Computed values

CsHgBr3 (space group Pm-3m), [111] axis strained uniaxially by -3% | LAK | E(ε) − E(0): 2.478 meV/atom | stress along the uniaxial loading direction (positive for tension): -0.706 GPa
Sc8AlInN10 (space group P2/m), +1.5% biaxial strain in the (001) plane | LDA (remark: doubtful) | E(ε) − E(0): 7.374 meV/atom
Al2AsSb (space group R3m), +1% (0001) biaxial strain, out-of-plane dimension fixed | PBEsol | E(ε) − E(0): 2.260 meV/atom | mean in-plane normal stress in the tension-positive convention: 1.408 GPa
willemite-II silicon nitride, [111] axis strained uniaxially by +1.5% | PBEsol | E(ε) − E(0): 3.135 meV/atom | stress along the uniaxial loading direction (positive for tension): 7.179 GPa
nitratine (NaNO3) (space group R-3c), +0.75% biaxial strain in the (0001) plane | PBE+D3(BJ) | E(ε) − E(0): 0.269 meV/atom | mean in-plane normal stress in the tension-positive convention: 0.451 GPa
PdNi3 (space group P4/mmm), [110] axis strained uniaxially by -1.2% | CHGNet 0.3.0 (machine-learned potential) | E(ε) − E(0): 0.648 meV/atom | stress along the uniaxial loading direction (positive for tension): -1.290 GPa
Mg3ZnO4 (space group P4/mmm), [001] axis strained uniaxially by -3% | PET-OMAD-S (machine-learned potential) | E(ε) − E(0): 6.842 meV/atom | stress along the uniaxial loading direction (positive for tension): -8.017 GPa
Li8ZrO6 (space group R-3), +5.4% shear strain between [11-20] and [1-100] | rigid-ion Morse (force field) | E(ε) − E(0): 3.539 meV/atom | shear stress: 2.281 GPa
In2Ga4As5Sb (space group P3m1), [11-20] axis strained uniaxially by +1% | PET-OMat-S (machine-learned potential) | E(ε) − E(0): 0.515 meV/atom | stress along the uniaxial loading direction (positive for tension): 0.648 GPa
lanthanum copper oxyselenide (LaCuOSe) (space group P4/nmm), -0.8% (001) biaxial strain | MACE-MPA-0+D3(BJ) (machine-learned potential) | E(ε) − E(0): 0.944 meV/atom | mean in-plane normal stress in the tension-positive convention: -1.100 GPa
TaNbO5 (space group Pmm2), +2% (100) biaxial strain | PBE | E(ε) − E(0): 8.713 meV/atom | mean in-plane normal stress in the tension-positive convention: 4.841 GPa
InGa5N6 (space group Cm), -1% (001) biaxial strain | GFN1-xTB (tight binding) | E(ε) − E(0): 1.348 meV/atom | mean in-plane normal stress in the tension-positive convention: -1.615 GPa
Sn3GeO8 (space group C2/m), -2.4% [010] uniaxial strain, lateral dimensions fixed | rigid-ion Morse (force field) | E(ε) − E(0): 9.705 meV/atom | stress along the uniaxial loading direction (positive for tension): -11.78 GPa
CdHgZn3Te5 (space group Cm), [001] axis strained uniaxially by +3% | PET-OMat-S (machine-learned potential) | E(ε) − E(0): 2.786 meV/atom | stress along the uniaxial loading direction (positive for tension): 0.964 GPa
Pb5S2Se3 (space group R-3m), [11-20] axis strained uniaxially by +0.5% | PBE | E(ε) − E(0): 0.121 meV/atom | stress along the uniaxial loading direction (positive for tension): 0.283 GPa
HfTi2 (space group C2/m), [001] axis strained uniaxially by -2.4% | PET-OMat-S (machine-learned potential) | E(ε) − E(0): 4.255 meV/atom | stress along the uniaxial loading direction (positive for tension): -2.787 GPa
cubic diamond (carbon), +1.5% (001) biaxial strain | LDA | E(ε) − E(0): 9.139 meV/atom | mean in-plane normal stress in the tension-positive convention: 17.24 GPa
Zn5Se4Te (space group I-4m2), +2% (100) biaxial strain, out-of-plane dimension fixed | Stillinger-Weber (force field) | E(ε) − E(0): 9.636 meV/atom | mean in-plane normal stress in the tension-positive convention: 3.132 GPa
GaAlP2 (space group P-4m2), +0.8% uniaxial strain along [100] | SevenNet-0 (machine-learned potential) | E(ε) − E(0): 0.350 meV/atom | stress along the uniaxial loading direction (positive for tension): 0.669 GPa
SiGe (space group P-3m1), +4.5% (0001) biaxial strain, out-of-plane dimension fixed | GFN1-xTB (tight binding) | E(ε) − E(0): 45.43 meV/atom | mean in-plane normal stress in the tension-positive convention: 5.905 GPa
GeSi3 (space group P3m1), +1.2% (0001) biaxial strain | PET-OMat-S (machine-learned potential) | E(ε) − E(0): 3.511 meV/atom | mean in-plane normal stress in the tension-positive convention: 2.193 GPa
spinel zinc indate, -1% (001) biaxial strain | PBE | E(ε) − E(0): 1.738 meV/atom | mean in-plane normal stress in the tension-positive convention: -1.919 GPa
α-sodium aluminate, +2.4% (0001) biaxial strain | PET-OMat-S (machine-learned potential) | E(ε) − E(0): 12.93 meV/atom | mean in-plane normal stress in the tension-positive convention: 8.438 GPa
Si2GeSn (space group Pmm2), +2% (001) biaxial strain | LDA | E(ε) − E(0): 6.907 meV/atom | mean in-plane normal stress in the tension-positive convention: 2.363 GPa